First-principles data

Ba₂CuPt in R3m; DFT-r2SCAN; Drude plasma energy: 3.3 eV; root mean square electron velocity on the Fermi surface: 0.39 ×10⁶ m/s; Allen–Dynes logarithmically averaged phonon energy: 7.8 meV; λ-weighted rms phonon frequency √⟨ω²⟩: 9.8 meV; electron-phonon coupling constant λ times mean square phonon energy: 33 meV²; phonon energy ħω where cumulative λ(ω) reaches λ/2: 7.9 meV